Simulation summary

HSE run on monoclinic HfO2 (space group P21/c), Br on O's site, charge 0, spin 1/2, on the O site with 3 Hf at a mean 2.08 Å, about C1 symmetry finished: total net spin on bromine atoms = 0.01 electrons, total net spin on hafnium atoms = 0.67 electrons, total net spin on oxygen atoms = 0.32 electrons